According to DFT-PBEsol, tetragonal Pb₂CoZnO₄ (No. 123) has a formation energy of -0.89 eV per atom.
According to DFT-PBEsol, orthorhombic PtNi₃ (No. 65) has a volume of 11.7 Å³ per atom.
According to DFT (r2SCAN), monoclinic Pt₂Ni₂GeSi₃ (No. 6) has a density of states within about 0.2 eV of the Fermi level of 0.222 states/eV per atom.
According to PET-MAD-S 1.6 (machine-learned potential), tetragonal AgCu₂AuSn₂ (No. 107) has a bulk modulus of 85 GPa.
At the HSE06@PBE level, orthorhombic Cs₂Pb₂Cl₃I₃ (No. 25) (at a pressure of 0.5 GPa) shows a calculated smallest direct gap of 2.350 eV.
At the PBE+D3(BJ) level, Ga7AlAs8 (Cm) shows a calculated smallest direct gap of 0.261 eV.
At the DFT-PBEsol level, trigonal TaW₅N₆ (No. 156) shows a density of states within about 0.4 eV of the Fermi level of 0.680 states/eV per atom.
At the PBE+D3(BJ) level, V2SSe3 (P3m1) shows a density of 5.525 g/cm³, a mean distance to the nearest neighbour of 2.435 Å, a lattice constant a of 3.256 Å, a lattice constant c of 12.14 Å and a mean distance from the V site to its 6 nearest neighbours of 2.448 Å.
In experiments on HgTe (zincblende, F-43m), the bulk modulus is 42.3 GPa. According to DFT-PBEsol, cinnabar mercury(II) telluride (No. 152) has a bulk modulus of 32 GPa.
At the rigid-ion Morse (force field) level, rhombohedral Mg₂TiSiO₆ (No. 146) (-2.4% [0001] uniaxial strain) shows an energy relative to the unstrained cell of 4.964 meV/atom and a uniaxial stress, positive in tension of -6.719 GPa.
In the lab, unstrained Ge2SbInTe5 (trigonal, P-3m1) shows a density of 6.4356 g/cm³ (X-ray density from lattice parameters). According to r²SCAN+rVV10, trigonal Ge₂SbInTe₅ (No. 156) (-1.2% isotropic strain within the (0001) plane) has a lattice constant a of 4.188 Å, a lattice constant c of 34.69 Å, a density of 6.430 g/cm³, a mean distance to the nearest neighbour of 2.900 Å, a shortest distance from Sb to its first shell of neighbours of 2.964 Å and a longest distance from Sb to its first shell of neighbours of 3.203 Å.
At the HSE06@PBE level, tetragonal KLaSn₂O₆ (No. 123) (at a pressure of 10 GPa) shows a calculated band gap of 3.53 eV.
At the DFT (LDA) level, trigonal PbSiGe₂ (No. 156) shows an elastic constant C33 of 143.0 GPa and an elastic constant C44 of 32.38 GPa.
According to DFT (LDA), cubic Li₃Mg (No. 225) has a volume of 18.9 Å³ per atom.
At the SCAN level, monoclinic PtNiAl₂ (No. 4) (under biaxial strain of +1.6% in the (010) plane, other dimensions fixed) (remark: doubtful) shows a density of states within about 0.2 eV of the Fermi level of 0.202 states/eV per atom.
According to DFT (r2SCAN), cubic perovskite AlBiO₃ has a volume of 10.6 Å³ per atom.